{"compound": "IrLa5Ge2N", "space_group": "Cmc21, orthorhombic", "method": "r²SCAN", "ω_p [eV]": 1.19, "r.m.s. Fermi speed [×10⁵ m/s]": 1.54, "resistivity–mean free path product (ρλ) [×10⁻¹⁶ Ω m²]": 58.7, "minimum plasma energy ħω_p [eV]": 0.96, "maximum plasma frequency [eV]": 1.37, "resistivity × MFP along the best axis [×10⁻¹⁶ Ω m²]": 46.4}
{"compound": "ZnNiCoNb", "space_group": "F-43m, cubic", "method": "r²SCAN", "perceptual lightness L*": 78, "CIELAB red-green coordinate a*": 10, "CIELAB yellow-blue coordinate b*": 1, "C*": 10}
{"compound": "Al3MoSc4", "space_group": "I4/mmm, tetragonal", "method": "r²SCAN", "remark": "metallic, and in good metals electrons carry most of the heat", "electronic part of the thermal conductivity at room temperature derived from the electrical resistivity via the W–F law [W/(m K)]": 22, "B/G": 1.63, "longitudinal sound velocity [km/s]": 6.58, "sound velocity v_T (shear mode) [km/s]": 3.82, "v_m [km/s]": 4.24, "Debye temp. [K]": 473, "minimum lattice thermal conductivity [W/(m K)]": 1.1}
{"compound": "TiHf2N", "space_group": "Immm, orthorhombic", "method": "r²SCAN", "Fermi-level DOS projected onto Hf 5d orbitals (per eV per Hf atom)": 0.46, "Fermi-level DOS projected onto Ti 3d orbitals (per eV per Ti atom)": 0.75, "Fermi-level DOS projected onto N 2p orbitals (per eV per N atom)": 0.038}